DFT results

Formula  Space group  Theory  a-axis length [Å]  Unit-cell edge length c [Å]  D_calc [g/cm3]  Mean nearest-neighbor separation [Å]
chromium vanadium fluoride CrVF6  #148  DFT (r2SCAN)  4.956  13.41  3.789  1.919